{"formula": "Ag₂CdGeS₄ (100)", "sg": "I4̄2m, no. 121", "case": "film thickness 11.2 Å", "xc": "DFT (PBEsol)", "electron affinity [eV]": 5.15}
{"formula": "LaAuZnAs₂ (112̄0)", "sg": "P3m1, no. 156", "case": "film thickness 4.3 Å", "xc": "vdW-DF3-opt1", "electron affinity [eV]": 3.18}
{"formula": "ordered In₀.₅Ga₀.₅Bi (110)", "sg": "I4̄2d, no. 122", "case": "film thickness 9.2 Å", "xc": "HSE06 hybrid DFT", "electron affinity [eV]": 3.81}
{"formula": "MgZn2P2", "sg": "P-3m1", "case": "(11-20) surface, 5.9 Å film", "xc": "r2SCAN meta-GGA", "electron affinity [eV]": 4.16}
{"formula": "GaB₄As₅ (100)", "sg": "Imm2, no. 44", "case": "film thickness 3.5 Å", "xc": "PBEsol+D3(BJ)", "electron affinity [eV]": 4.14}
{"formula": "SrSbO2Cl", "sg": "P21/m", "case": "(010) surface, 8.3 Å film", "xc": "DFT (PBEsol)", "electron affinity [eV]": 2.30}
{"formula": "CdGa₄Sb₄S (112̄0)", "sg": "R3m, no. 160", "case": "film thickness 6.4 Å", "xc": "DFT (PBEsol)", "electron affinity [eV]": 4.53}
{"formula": "Cd₃Zn₂S₂Te₃ (100)", "sg": "Imm2, no. 44", "case": "film thickness 4.3 Å", "xc": "r2SCAN+rVV10", "electron affinity [eV]": 3.66}
{"formula": "Pb₄CdS₃Se₂ (100)", "sg": "I4mm, no. 107", "case": "film thickness 4.2 Å", "xc": "TPSS", "electron affinity [eV]": 3.18}
{"formula": "ZrS2I2", "case": "As substituting for S (site 2 of 2) in a sheet, 1 in 12", "xc": "r2SCAN meta-GGA", "electron affinity [eV]": 5.09}
{"formula": "ordered PbS₀.₂Te₀.₈ (010)", "sg": "C2/m, no. 12", "case": "film thickness 4.5 Å", "xc": "r2SCAN meta-GGA", "electron affinity [eV]": 3.37}
{"formula": "WMoS₃Se", "sg": "Pmc2₁, no. 26", "case": "ultrathin sheet, 2 monolayers", "xc": "rVV10", "remark": "doubtful", "electron affinity [eV]": 4.76}
{"formula": "Cd₄HgSTe₄ (112̄0)", "sg": "R3m, no. 160", "case": "film thickness 9.0 Å", "xc": "HISS", "electron affinity [eV]": 3.81}
{"formula": "TlFeBr₄ (001)", "sg": "Pnna, no. 52", "case": "film thickness 15.2 Å", "xc": "HSE06 hybrid DFT", "remark": "not the ground state", "electron affinity [eV]": 4.84}
{"formula": "In3Ga2P4Sb", "sg": "R3m", "case": "(11-20) surface, 8.2 Å film", "xc": "vdW-DF3-opt2", "electron affinity [eV]": 4.10}
{"formula": "MgNb₂S₄ (001)", "sg": "Pnnm, no. 58", "case": "film thickness 8.4 Å", "xc": "r2SCAN+rVV10", "electron affinity [eV]": 4.23}
{"formula": "Ga₄NP₂As (112̄0)", "sg": "P3m1, no. 156", "case": "film thickness 7.4 Å", "xc": "r2SCAN meta-GGA", "electron affinity [eV]": 3.99}
{"formula": "Pb₃SnSe₄", "case": "(110) slab, ≈12-Å-thick layer, film plane {100} in the underlying cubic frame, outermost Sn exchanged for Cd", "xc": "HSE06 hybrid DFT", "electron affinity [eV]": 3.38}
{"formula": "Cs₂RhF₄Cl₂ (100)", "sg": "I4/mmm, no. 139", "case": "film thickness 3.5 Å", "xc": "WC", "electron affinity [eV]": 5.44}
{"formula": "ordered W₀.₄Mo₀.₆Se₂", "case": "selenium-site sulfur (site 2 of 5) in a sheet, 1-in-20 replacement", "xc": "HISS", "remark": "doubtful", "electron affinity [eV]": 3.82}
{"formula": "lacunar spinel V4GaSe8", "sg": "F-43m", "case": "(001) surface, 10.0 Å film", "xc": "r2SCAN meta-GGA", "remark": "doubtful: the cells may differ in a second way, such as a distortion that only some of them made, so their differences needn't come from the stated change", "electron affinity [eV]": 5.12}
{"formula": "Cu₂HgGeS₃Te (010)", "sg": "Cm, no. 8", "case": "film thickness 4.0 Å", "xc": "DFT (PBEsol)", "electron affinity [eV]": 4.39}
{"formula": "GaAl₂As₃ (101̄0)", "sg": "P6₃mc, no. 186", "case": "film thickness 10.4 Å", "xc": "PBEsol+D3(BJ)", "electron affinity [eV]": 3.88}
{"formula": "CaCl2", "case": "(101) film, about 14 Å thick, with Br for the outermost Cl", "xc": "DFT (PBEsol)", "electron affinity [eV]": 2.43}
{"formula": "Ba₄PI₅ (100)", "sg": "C2/m, no. 12", "case": "film thickness 10.1 Å", "xc": "r2SCAN+rVV10", "electron affinity [eV]": 2.75}
{"formula": "IrSbP (010)", "sg": "P2₁/c, no. 14", "case": "film thickness 6.2 Å", "xc": "r2SCAN meta-GGA", "electron affinity [eV]": 4.56}
{"formula": "RbSrSb (101)", "sg": "P4/nmm, no. 129", "case": "film thickness 9.3 Å", "xc": "vdW-DF2", "electron affinity [eV]": 1.41}
{"formula": "Mg2Zn2S3Te", "sg": "Cm", "case": "(010) surface, 10.0 Å film", "xc": "HSE12", "electron affinity [eV]": 2.92}
{"formula": "Ca₂MnBr₆", "case": "neutral calcium monovacancy in a sheet, supercell size: 27 atoms", "xc": "HSE12s", "remark": "doubtful", "electron affinity [eV]": 6.85}
{"formula": "Y₂Zr₂O₇ (010)", "sg": "C2/m, no. 12", "case": "film thickness 14.1 Å", "xc": "r2SCAN+D3(BJ)-ATM", "electron affinity [eV]": 1.65}
{"formula": "Hf3TiSe8", "sg": "R-3m", "case": "sheet, 2 layers", "xc": "HSEsol", "electron affinity [eV]": 5.20}
{"formula": "Ga3Al2P4Sb", "sg": "Cm", "case": "(010) surface, 7.9 Å film", "xc": "HISS", "electron affinity [eV]": 3.98}